Formula & Space group & System & Theory & Remark & Result \\
\hline
Ca1 Mg6 Y2 & P-31m & neutral Ca vacancy (VCa), 54-atom cell & OFR2 & - & DOS near E$_F$ (about ±0.4 eV) 0.857 states/eV per atom \\
ε-FeSi & P2$_1$3 & Ti at the Fe position (TiFe), 1 in 16 & GGA-PBEsol & - & net μ$_{spin}$ per cell 2 Bohr magnetons; maximum atom-resolved spin moment 0.402 Bohr magnetons \\
BaRu2Ge2 & Fddd & (100) surface, 7.9 Å film & r²SCAN & - & DOS near E$_F$ (about ±0.2 eV) 0.651 states/eV per atom \\
Pt1 S2 Se2 Ta1 & P3m1 & neutral Se vacancy (VSe) (next to 3 Pt), 24-atom cell & rVV10 & - & DOS near E$_F$ (about ±0.4 eV) 0.433 states/eV per atom \\
Pt6PdAl & P4/mmm & Ni substituting for Pd, 1 in 4 & HSE03 & - & DOS near E$_F$ (about ±0.4 eV) 0.732 states/eV per atom \\
Ba1 Li2 S1 Se3 Si1 & Cm & Br at the Se position (BrSe) (site 1 of 2), 1 in 12 & MACE-MPA-0 (machine-learned potential) & - & energy of substitution 0.29 eV \\
Ag2 Be1 Sn1 Te4 & I-42m & - & M06-SX & doubtful: the average over energy may be far from the value at the Fermi level itself, and can even change the other way & DOS near E$_F$ (about ±0.4 eV) 0.029 states/eV per atom \\
S2 Se2 Ta1 W1 & - & sheet & MS-PBEl & doubtful & work function φ 5.69 eV \\
Ni1 Rh1 Sc1 Zn1 & F-43m & neutral Rh on the Sc site (RhSc), 32-atom cell & GGA-PBEsol & - & DOS near E$_F$ (about ±0.4 eV) 0.521 states/eV per atom \\
β1-Cu$_3$Al & - & Zn at the Cu position (ZnCu) (next to 8 Cu), 4.17% Zn & r²SCAN & - & length of lattice vector a 5.793 Å; average nearest-neighbor distance at the 8-coordinate dopant site 2.513 Å; volume change per atom 0.553 % \\
Ru2CoNi & P-6m2 & - & PET-OMat-S (machine-learned potential) & - & mean atomic volume 12.4 Å³/atom \\
Ta2MnSe4 & P-1 & W substituting for Mn, 1 in 4 & vdW-DF-cx & - & DOS near E$_F$ (about ±0.4 eV) 0.417 states/eV per atom; spin polarization near the Fermi level -0.85 %; net μ$_{spin}$ per cell 3.396 Bohr magnetons; maximum atom-resolved spin moment 4.012 Bohr magnetons \\
Cd25 Fe2 S27 & Imm2 & close pair & r²SCAN & doubtful: the moment doesn't fit the electron count, so bands are partly filled on this k-mesh & calculated largest E$_g$ near the Fermi energy 0.309 eV; calculated HOMO-LUMO gap 0.000 eV \\
ZrTe2 & C2/m & (010) surface, 5.8 Å film & vdW-DF3-opt1 & - & DOS near E$_F$ (about ±0.2 eV) 0.544 states/eV per atom \\
famatinite Cu$_3$SbS$_4$ & I-42m & Ti at the Sb position (TiSb), 1 in 4 & LDA & - & DOS near E$_F$ (about ±0.4 eV) 0.405 states/eV per atom \\
Zr2MoCu & - & (110) film, about 7 Å thick, with Au for the outermost Cu & GGA-PBEsol & - & work function φ 4.35 eV \\